r²SCAN+SOC gives AgAuSc (#107) (-2% uniaxial strain along [110]) an average volume per atom of 18.1 Å^3/atom. r²SCAN+rVV10 gives Cd₅PbSe₄Te₂ (#156) a theoretical electronic band gap of 0.80 eV. PET-OMat-S (machine-learned potential) predicts that MnFe2Ni (I4/mmm) (-1% biaxial strain in the (001) plane) has a strain-induced change in total energy of 1.652 meV atom⁻¹ and a direction-averaged in-plane stress σip (positive for tension) of -2.310 GPa. PET-OMAD-S+D3(BJ) (machine-learned potential) predicts that Bi₂O₄Sr (#12) (+0.75% biaxial strain in the (100) plane) (remark: without LO-TO splitting) has a highest-frequency Γ mode without LO–TO splitting of 651 1/cm. GW (G₀W₀@r²SCAN) gives BaBiO₆V (#149) a theoretical Eg (direct) of 2.322 eV. rSCAN gives Ag₂LuY₃ (#123) an average volume per atom of 26.3 Å^3/atom. HSE06 gives ordered W₀.₇₅Mo₀.₂₅ (#65) (remark: without LO-TO splitting) a highest-frequency Γ mode without LO–TO splitting of 251 1/cm. PBEsol predicts that NbTaW (#74) has a theoretical electronic band gap of 0.00 eV. PBEsol on HSE06 bands + spin-orbit coupling gives zinc blende magnesium telluride a mean mobility of electrons over crystal directions at 300 K of 435.8 cm²/Vs and a direction-averaged hole drift mobility at 300 K of 30.52 cm²/Vs. LDA gives B₃V₂ (#63) (+2% biaxial strain in the (001) plane) an average DOS within approximately ±0.2 eV of the Fermi level of 0.418 states/eV per atom. mBEEF gives Ni2GeO4 (Fd-3m) a total magnetic moment per atom of 0.57 μB per atom. PET-MAD-S 1.6 (machine-learned potential) predicts that I₄KRb₂Tl (#10) (remark: without LO-TO splitting) has a highest-frequency Γ mode without LO–TO splitting of 108 1/cm.